DFT results

compound & space group & case & functional & remark & result \\
\hline
zinc-blende BN & - & interstitial zinc atom (Zn$_{\mathrm{i}}$), ground-state configuration along the migration path & DD-r²SCAN & not checked against measurements & Ω$_{rel}$ at q = 0 20.6 Å³ \\
step Ru(acac)3* → Ru(CH$_{3}$C(O)CHC(CH$_{2}$)O)(acac)2* + H* on the (0001) face of ruthenium precovered by 15.7 Zn atoms per nm² & - & 1.59 nm² cell, acac: acetylacetonate & harmonic transition-state theory on RPBE//rev-vdW-DF2 & may be too fast, as any rise to the separated fragments isn't counted & log10 of the reaction probability per incident gas molecule at 300 °C -35.7 \\
clean m-ZrO$_{2}$($\bar{1}$11) & - & reaction Zr* + CH3SH(g) → Zr(SCH3)* + H* (on O) at a top Zr atom (originally bonded to 6 O), 1.33 nm² surface cell & HSE06-D3(BJ)//r²SCAN+rVV10 & not checked against measurements & reaction energy of the ligand's uptake -1.95 eV \\
SiO$_{2}$(101) (α-cristobalite, 4.9 single silanols/nm²) & - & band of the skeletal bend at CH bonded to two C and Hf (the lower in wavenumber of 2 such; 2 modes per cell) at the reacting site before the step O-Hf(C5H5)(OH)2* + H2O → O-Hf(OH)3* + CpH (earlier: HfCp(NMe2)3 binds at O-H and loses NMe2 as HNMe2, then H2O replaces the grafted group's NMe2 with OH, releasing HNMe2 (twice)), cell area 1.6 nm² & rev-vdW-DF2 & such values missed their lab check in r2SCAN+rVV10 & harmonic vibrational frequency (intensity-weighted average) 608 1/cm \\
V_O near the orthorhombic Hf$_{0.5}$Zr$_{0.5}$O$_{2}$(100)/amorphous Al$_{2}$O$_{3}$ interface & - & 1.3 Å into the amorphous Al2O3 from interface 1, at a site bonded to 3 Al, Fermi level at the VBM of orthorhombic Hf0.5Zr0.5O2, against O2 molecules & r2SCAN & one site in one model; includes a wider rearrangement of the stack; not converged with the cell's size; a lower structure may be missing; not checked against measurements & defect formation energy E$_{f}$ for q = +2 0.75 eV \\
amorphous Ga-Zn oxide (Ga:Zn = 1:1) & - & Ga atom (bonded to 4 O; 3.89 Å from the defect) at interstitial H (charge +1; as a hydroxyl; nearest metals Ga at 2.4 Å, Zn at 2.5 Å, Ga at 2.6 Å, Zn at 3.1 Å and Zn at 3.1 Å) & r2SCAN & such values missed their lab check; a learned potential made the glass; includes a lasting rearrangement of the glass & C_Q(⁷¹Ga) -10.1 MHz; electric field gradient asymmetry parameter 0.60 \\
ferroelectric t-PbTiO$_{3}$(001) (P4mm) between (001)-oriented silver plates with no voltage across them & - & N = 16 cation planes, terminations TiO$_{2}$ (bottom) and PbO (top), Ag electrodes, fcc, in-plane lattice set by the film, sharp interfaces, single domain, P toward the top interface & TASK on r²SCAN+rVV10 geometries & not checked against measurements; the electrode is strained by up to 5.0%; sensitive to the k-mesh; a band edge is near the Fermi level in r2SCAN+rVV10, so carriers may spill into the film & E$_{⊥}$ in the film (normal to the film plane, negative if opposing P) -3.6 MV/cm \\
SiH3 adsorbed on Si-terminated Mo3Si(110) precovered with 5.9 I per nm² & - & 1.35 nm² cell & rev-vdW-DF2 & an adsorbed state may be short-lived & shortest bond from adsorbate Si to surface Si 2.37 Å; shortest Si-Mo distance (adsorbate Si, surface Mo) 2.49 Å; shortest H-Mo distance (adsorbate H, surface Mo) 1.78 Å; longest Si-H bond length in the adsorbate 1.81 Å \\
a free-standing (001) film of 6 cation layers cut from antipolar orthorhombic (Pbca) ZrO2 & - & indexed on a 10.1 × 5.3 × 5.1 Å cell, bare, doped with 1 Ti for Zr per 53 Å² cell, dopants in the second cation layer & PBEsol on r²SCAN+rVV10 geometries & the same calculation in r2SCAN+rVV10 missed its lab check; includes a lasting rearrangement of the host & energy change on moving Ti from the slab centre to this site (negative if favourable) -0.247 eV per Ti \\
diamond cubic Si & Fd-3m & Bi on Si's site next to Te on Si's site, in its lowest form at each charge & HSE06 & the pair may not be bound & (+3/+1) charge transition level above the VBM at -1.5% hydrostatic volume change 0.078 eV; (+3/+1) charge transition level above the VBM at +1.5% hydrostatic volume change 0.103 eV; ε(+3/+1) − E$_{VBM}$ for the lowest-energy orientation under [110] uniaxial stress at -1% strain 0.005 eV; ε(+3/+1) − E$_{VBM}$ for the lowest-energy orientation under [110] uniaxial stress at +1% strain 0.049 eV \\
F-terminated m-HfO$_{2}$($\bar{1}$11) (18.3 F nm⁻²) & - & surface Hf atom (bonded to 4 F and 4 O; 2.2 Å below the adsorbate-free surface's top heavy atom; one of 2 alike) beside reacted SF4 (split into F3S (with no bond to the surface) and F (on Hf)), adsorbate coverage of 0.76 per nm² & r²SCAN on r²SCAN+rVV10 geometries & the surface is metastable, as it has a lower form; other products may be lower & Bader effective charge of hafnium in the ground state 2.73 e; Hf Bader charge (core-hole state, incl. hole charge) 2.93 e; peak-to-peak variation of the initial-state hafnium 4f7/2 shift among like atoms 0.09 eV \\
TaN (tantalum nitride) & P$\bar{6}$2m & interstitial boron atom (B$_{\mathrm{i}}$), preferred site, B from B$_{2}$H$_{6}$ with H$_{2}$ evolution & r²SCAN+rVV10 on rescaled r²SCAN geometries & not checked against measurements & solution energy without ZPE correction 3.45 eV; heat of solution with the ZPE correction calculated in r2SCAN 3.14 eV \\
InGaZnO$_{4}$ quenched into the amorphous state at 270 K ps⁻¹ & - & Zn atom (with a share of the trapped electrons; neighbours O at 1.91, 1.94 and 2.07 Å; nearest metal In at 2.66 Å; 1.99 Å from the defect) at an O vacancy with one H 3.5 Å away (charge -1; as H on metal; the missing O was bonded to 1 In and 3 Zn; the metals nearest to the vacant site are In at 1.6 Å, In at 1.8 Å, Zn at 2.0 Å, Zn at 3.6 Å and In at 3.9 Å) & r2SCAN & such values missed their lab check; a learned potential made the glass; metals trap two of the electrons, and in HSE06 such forms are almost never as stable as charge +1; includes a lasting rearrangement of the glass; the sign means little, as η is near 1 & ⁶⁷Zn NMR quadrupolar coupling parameter C_Q 15.9 MHz; electric field gradient asymmetry parameter 1 \\
non-crystalline In-Ga oxide of metal composition In:Ga = 1:2 & - & Ga atom (bonded to 5 O; 3.67 Å from the defect) at an O vacancy holding one H (charge -1; as H on metal; the missing O was bonded to 1 In and 2 Ga; nearest metals Ga at 1.7 Å, Ga at 1.9 Å, In at 2.2 Å, In at 3.2 Å and Ga at 3.5 Å) & LAK on r²SCAN geometries & such values missed their lab check; a learned potential made the glass; the structure isn't a minimum in HSE06; metals trap two of the electrons, and in HSE06 such forms are almost never as stable as charge +1 & C_Q(⁷¹Ga) -24.5 MHz \\
acidic Al–O hydrolysis (cluster: Al(OH)$_{2}$(H$_{2}$O)-OAl(OH)$_{2}$(H$_{2}$O), model for: Al$_{2}$O$_{3}$, etchant: aq. H$_{3}$O⁺) & - & extra explicit H2O: 3, etchant: 1 mol/L, reaction type: hydrolysis & ωB97M-V/SMD//B3LYP-D4 & this method missed its lab check; includes the metal's uptake of water; the metal may hold too few waters; forms with a further bridge, which can be much lower, were left out & product-complex free energy at 25 °C, referenced to the free reactants -29.7 kJ/mol \\
reaction AlH3(N(CH3)3)* → AlH2(N(CH3)3)* + H* on Al/Rh-terminated RhAl(110) precovered with 3.0 CH2CHCH2 per nm² & - & surface cell area 1.01 nm² & harmonic transition-state theory on rev-vdW-DF2 & this method missed its lab check on clean surfaces' barriers; may be too fast, as any rise to the separated fragments isn't counted & log10 of the forward rate constant in s⁻¹ at 200 °C 11.0; log10 of the forward rate constant in s⁻¹ at 300 °C 11.3; log10 of the forward rate constant in s⁻¹ at 400 °C 11.6; log10(s$_{r}$) at 300 °C, with s$_{r}$ the reactive sticking coefficient without blocking by the layer 0.0 \\